DFT results

At the r2SCAN+rVV10 level, Ba substituting for Ac in Na2AcBiSe4 (space group P2/m) (1 in 4) shows a substitution energy of 2.3 eV.

At the HSE06 level, Ru incorporated on the Ta sublattice (RuTa) in Na₃TaS₄ (space group I-42m, No. 121) (1 in 5) shows a substitution energy of 4.5 eV.

According to MACE-MPA-0 (machine-learned potential), Sn incorporated on the Al sublattice (SnAl) in La₅Pd₂Al (space group Fmmm, No. 69) (1 in 4) has a substitution energy of -1.2 eV.

At the r2SCAN+D3(BJ) level, Rh incorporated on the Pt sublattice (RhPt) (site 4 of 4) in ordered PtS₀.₂₅Se₁.₇₅ (space group P3m1, No. 156) (1 in 12) shows a substitution energy of -0.3 eV.

At the r2SCAN level, Si incorporated on the As sublattice (SiAs) (next to 4 In) in In₅Ga₂P₅As₂ (space group Imm2, No. 44) (1 in 4) (remark: doubtful) shows a substitution energy of 1.7 eV.

At the PBEsol level, P incorporated on the C sublattice (PC) in BaCF (space group C2/m, No. 12) (1 in 8) shows a substitution energy of 0.9 eV.

According to PBEsol, Cd incorporated on the Zn sublattice (CdZn) (site 2 of 4) in Hg₂Zn₄S₃Se₃ (space group P1, No. 1) (1 in 8) has a substitution energy of 0.2 eV.

At the N12 level, Se incorporated on the As sublattice (SeAs) in Cu₃AsS₄ (space group I-42m, No. 121) (1 in 4) (remark: doubtful: it includes the strain energy of another functional's geometry) shows a substitution energy of 1.7 eV.